First-principles data

r2SCAN+rVV10 gives the reaction [C5H4N]* + MoO2Cl2 → Cl* + [C5H4N]MoO2Cl* at a full inhibitor layer of pyridine (bound by pyridine → C5H4N* + ½ H2; 4.5 per nm²), less one molecule per cell, on bare TiN(100) slab (1.78 nm² cell) (remark: not checked against measurements; from a constrained structure, not a true saddle; the top may be a constrained point on the way into the layer) a transition-state energy (relative to the separated reactants) of -0.78 eV.

r2SCAN predicts that an O atom (bonded to 3 In and 1 Zn; 3.23 Å from the defect) at an O vacancy (charge 0; the missing O was bonded to 2 In and 1 Zn; nearest metals In at 1.4 Å, In at 2.1 Å, Zn at 2.2 Å, In at 3.2 Å and Zn at 3.3 Å) in amorphous oxide with a metal composition of In:Ga:Zn = 5:1:3 (remark: not checked against measurements; a learned potential made the glass; with the core hole its sign may differ) has an initial-state O 1s binding-energy shift (relative to its element's mean in the defect-free film) of 0.75 eV and an initial-state O 1s binding-energy shift (relative to the same atom without the defect) of -0.30 eV.